compound  space group  case  method  remark  result
NaGaSTe  R3m  -  PET-MAD-S 1.6+D3(BJ) (machine-learned potential)  -  heat of formation -0.9 eV atom⁻¹
LaLuO3 (lanthanum lutetium oxide)  P3m1  under biaxial strain of +1.2% in the (0001) plane  PBE+D3(BJ)  -  average volume per atom 14 Å^3/atom
HfNbTi2O8  C222  -  PET-OMat-S (machine-learned potential)  -  Voigt–Reuss–Hill shear modulus 39.74 GPa; polycrystalline Young's modulus (Hill) 110.9 GPa
epsilon-indium(II) selenide  -  -  optB86b-vdW  -  average volume per atom 30 Å^3/atom
Ga2PSb  P-4m2  +1% biaxial strain in the (001) plane  PET-OMAD-S (machine-learned potential)  -  lowest zone-center optical phonon frequency (negative if imaginary) 74.58 cm⁻¹
In3GaAs2Sb2  R3m  [11-20] axis strained uniaxially by +0.5%  DFT (PBE)  -  average volume per atom 31 Å^3/atom
SrCu2O3  Cmmm  -  DFT-LDA  without LO-TO splitting  highest-frequency Γ mode without LO–TO splitting 624 cm⁻¹
AuAg3In4  P3m1  -  DFT-LDA  doubtful: it includes the strain energy of another functional's geometry  heat of formation 0.0 eV atom⁻¹
Co8Si3Ge  Pm  spins alternating (010) planes  r2SCAN meta-GGA  doubtful: it includes the strain energy of another functional's geometry  ΔE vs. the FM-initialized calculation 35.79 meV per Co atom
MgZn4O5  Imm2  -  DFT (PBEsol)  -  length of lattice vector a 3.233 Å; b-axis length 16.12 Å; unit-cell parameter c 4.544 Å; calculated density 5.129 g cm⁻³; avg. NN distance rNN 1.970 Å
MoS2 (moly disulfide)  -  atomically thin sheet  r2SCAN meta-GGA  -  calculated minimum direct energy gap 1.773 eV
Pb2BiTaO6  Pmm2  -  rVV10  -  heat of formation -1.9 eV atom⁻¹